Simulation summary

[HSE06@PBE] Sn3GeO4 (Cm), -1% uniaxial strain parallel to [001]: calculated VBM–CBM gap = 0.92 eV
[DFT-PBEsol] Cs5Cl4I (P4/mmm): calculated VBM–CBM gap = 3.97 eV
[DFT-PBE] Ba2TiNbS6 (P-3m1), -2.4% uniaxial strain parallel to [1-100]: calculated VBM–CBM gap = 0.00 eV
[PBE+D3(BJ)] CsCl-type cesium auride, under 6 GPa pressure: calculated VBM–CBM gap = 0.44 eV [observed: CsAu (Pm-3m) at ambient pressure: optical gap = 2.5 eV (strong excitonic absorption threshold, weaker absorption at lower energies, optical absorption)]
[DFT-PBE] GeSi3O8 (P312), P312 site ordering, fraction of unlike pairs = 38%: calculated VBM–CBM gap = 4.41 eV
[DFT-r2SCAN] BaPbTi2O6 (Fm-3m): calculated VBM–CBM gap = 2.22 eV
[DFT-PBE] LiAgCl2 (R-3m), -2% uniaxial strain parallel to [0001]: calculated VBM–CBM gap = 2.49 eV
[DFT-r2SCAN] scandium tantalate (I-4m2), +3% [100] uniaxial strain, lateral dimensions fixed: calculated VBM–CBM gap = 3.11 eV
[revPBE+D3(BJ)] rock-salt calcium oxide (Fm-3m): calculated VBM–CBM gap = 3.76 eV [observed: band gap = 7.0 eV]
[GLLB-SC] FeOCl-type titanium nitride bromide: calculated VBM–CBM gap = 1.63 eV
[GW (G0W0@LDA)] cubic zirconia, under 2.5 GPa pressure: calculated VBM–CBM gap = 4.95 eV [observed: ZrO2 (cubic fluorite, Fm-3m) at ambient pressure: band gap = 5.8 eV (indirect)]
[DFT-PBEsol] cubic PbTiO3 (Pm-3m): calculated VBM–CBM gap = 1.60 eV
[vdW-DF-C09] CdSnSb2 (P3m1), +2% uniaxial strain parallel to [0001]: calculated VBM–CBM gap = 0.00 eV
[RPBE] MnFeBr4, two-dimensional crystal, +1% in-plane uniaxial strain perpendicular to the shortest lattice vector: calculated VBM–CBM gap = 0.00 eV
[GW (G0W0@PBE)] HfTiS4 (P-3m1), +2% biaxial strain in (0001), no Poisson relaxation: calculated VBM–CBM gap = 1.35 eV
[HSE03] BaSr2Ti3O9 (P4/mmm), (001) in-plane biaxial strain of +1.6%: calculated VBM–CBM gap = 2.82 eV
[PBE+rVV10L] Nb4ZrSe9Te (P3m1): calculated VBM–CBM gap = 0.00 eV
[HSE06@PBE] W2Se3Te (P3m1): calculated VBM–CBM gap = 1.15 eV
[HSE06@PBE] CaGeCl4 (P4/nmm): calculated VBM–CBM gap = 4.11 eV
[DFT (LDA)] SrCaNi5Zn5 (Cmm2), +3% uniaxial strain parallel to [100]: calculated VBM–CBM gap = 0.00 eV
[revPBE] Pb2HfZrO6 (P4/mmm), keeping the Pb2HfTiO6 lattice: calculated VBM–CBM gap = 2.43 eV
[LDA+SOC] Ti3MoN2 (Imm2): calculated VBM–CBM gap = 0.00 eV
[DFT-r2SCAN] MgPbB4C4 (P2/m): calculated VBM–CBM gap = 0.00 eV
[GLLB-SC] In2SeS (P3m1): calculated VBM–CBM gap = 1.19 eV